[r2SCAN] Sc2RhPt (P4/mmm, tetragonal): electric field gradient (EFG) Vzz at scandium nuclei = -0.31 ×10²¹ V/m², scandium electric field gradient (EFG) asymmetry parameter = 0.93, size of the Sc NMR quadrupolar coupling CQ = 1.65 MHz, maximum scandium nuclear quadrupole resonance (NQR) frequency = 0.320 MHz, electric field gradient (EFG) Vzz at rhodium nuclei = -1.42 ×10²¹ V/m², rhodium electric field gradient (EFG) asymmetry parameter = 0.00
[r2SCAN] Ni6Zn2B (Fm-3m, cubic) (remark: metallic, and in good metals electrons carry most of the heat): Pugh's ductility index (B/G) = 3.07, P-wave velocity VP = 5.75 km s⁻¹, shear-wave speed cs = 2.74 km s⁻¹, average sound speed v_avg = 3.08 km s⁻¹, TD = 417 K, minimum lattice contribution to the thermal conductivity = 1.3 W m⁻¹ K⁻¹